We ran r2SCAN on cubic H2Pa [Fm-3m, #225] and found that its formation energy is -0.3 eV per atom.

When orthorhombic GeNSr3 [Pnma, #62] is calculated with r²SCAN+rVV10, the total magnetic moment per atom is 0.0 μB per atom.